Computed values

In4NAs3 (No. 4) was studied in GGA-PBEsol, where its unit-cell edge length a equals 7.093 Å, its cell length b equals 7.050 Å and its unit-cell parameter c equals 7.113 Å. Within SCAN, a neutral vacant Ir site in PdPt6Ir (No. 123) (pure-element reservoirs, 32-atom supercell) (remark: doubtful: it includes the strain energy of another functional's geometry) is found to have a defect formation enthalpy ΔH_f of 0.02 eV. ordered PbS0.25Se0.75 (No. 123) was studied in r2SCANh, where its calculated electronic band gap equals 1.00 eV. Within r2SCAN+SOC, a neutral W vacancy in NbWMo2 (P4/mmm) (32-atom cell) is found to have a DOS within ~0.4 eV of E_F of 0.630 states/eV per atom. Within r²SCAN, the (1 0 0) face of PdLaMg2 (No. 63) (10.7 Å slab) is found to have a specific surface energy of 1.01 J/m2. Within SCAN+rVV10, the (110) surface of SrPdTe (I41md) (9.4 Å film) is found to have an E_vac − E_CBM of 3.17 eV. AlCu3Ca2 (No. 194) was studied in r²SCAN, where its mass density equals 4.563 g/cm3, its average nearest-neighbor distance ⟨d_NN⟩ equals 2.772 Å, its unit-cell edge length a equals 5.426 Å, its unit-cell parameter c equals 8.499 Å and its average distance from Cu to its 12 nearest neighbors equals 2.908 Å. Within GGA-PBEsol, Y substituting for Pb (6-fold site) in minium (Pb3O4) (site fraction 1/12) is found to have a calculated largest E_g near the Fermi energy of 1.290 eV and a calculated gap between the highest occupied and lowest unoccupied levels of 0.000 eV. Experiment gives undoped Pb3O4 (red lead, P42/mbc) a band gap of 2.14 eV. A freestanding sheet of MoWS2Se2 (No. 26) (2L) was studied in HSE12, where its ionization potential (IP) equals 5.76 eV. Within r2SCAN0, Te substituting for Ti in ramsdellite-type TiO2 (site fraction 1/16) is found to have a calculated largest E_g near the Fermi energy of 3.886 eV and a calculated gap between the highest occupied and lowest unoccupied levels of 3.886 eV. In the lab, undoped TiO2 (phase not stated) shows a band gap of 3.2 eV (bulk). Al2NP (Cm) was studied in MACE-MPA-0+D3(BJ) (machine-learned potential) (remark: without LO-TO splitting), where its maximum zone-center phonon frequency (no LO-TO splitting) equals 609 1/cm. Sb substituting for Te (site 2 of 3) in Zn5HgTe6 (No. 115) (site fraction 1/12) was studied in mBEEF, where its calculated largest E_g near the Fermi energy equals 0.895 eV and its calculated gap between the highest occupied and lowest unoccupied levels equals 0.000 eV.